Simulation summary

| formula | space group | functional | remark | result |
|---|---|---|---|---|
| FeLuSr$_{2}$O$_{6}$ | #225 | vdW-DF-cx | not the ground state | maximum local spin moment 2.321 μ_B |
| FeNaI$_{4}$ | #82 | PBEsol+SOC | - | maximum local spin moment 3.465 μ_B; largest magnitude of the atomic orbital moment μ$_{L}$ 0.131 μ_B |